Calculated properties

Ag2CdSiTeS3 (Cm)
functional: r²SCAN
modulus of elasticity in shear: 16 GPa
Young's modulus (Y): 44 GPa

(0001) BiGeTe3 surface (P-31m)
functional: r²SCAN+rVV10
surface formation energy: 0.1 J m-2

thallium bismuth disulfide (R-3m)
functional: HSE06 with spin-orbit coupling where it matters, at 300 K
hole density-of-states effective mass (HSE06): 0.20 m_0

gadolinium copper sulfide GdCuS2 (P2_1/c)
functional: HSE06
remark: the magnetic order is undecided
net spin moment: 0.0 μB/atom